We ran DFT-LDA on GePb3 (P2/m) and found that its lowest optical phonon at the zone centre (negative if imaginary) is 21.91 cm⁻¹.

When Al3Ag (P-6m2, #187) is calculated with DFT-LDA, the lowest optical phonon at the zone centre (negative if imaginary) is 87.30 cm⁻¹.

We ran GFN1-xTB (tight binding) on CuPt-ordered In2PAs (R3m) (+1% uniaxial strain along [0001], other dimensions held) and found that its lowest optical phonon at the zone centre (negative if imaginary) is 31.54 cm⁻¹.

We ran SevenNet-0 (machine-learned potential) on Al3Zr3Lu2 (Amm2, #38) (remark: doubtful: it relaxed to a cell whose proportions differ from the given one's by over 8%) and found that its lowest optical phonon at the zone centre (negative if imaginary) is 36.69 cm⁻¹.

When elpasolite Cs2NaBiF6 (Fm-3m) (on the lattice of Cs2NaYF6) is calculated with DFT (PBE), the lowest optical phonon at the zone centre (negative if imaginary) is 47.47 cm⁻¹.

We ran vdW-DF-cx on antifluorite K2S and found that its lowest optical phonon at the zone centre (negative if imaginary) is 126.7 cm⁻¹.

We ran PET-OMat-S (machine-learned potential) on MgSiN2 (P3m1, #156) and found that its lowest optical phonon at the zone centre (negative if imaginary) is 204.7 cm⁻¹.

We ran DFT (PBE) on Ru2TaTi (P4/mmm, #123) (ε = +2% along [001], all other strain components zero) and found that its lowest optical phonon at the zone centre (negative if imaginary) is 107.3 cm⁻¹.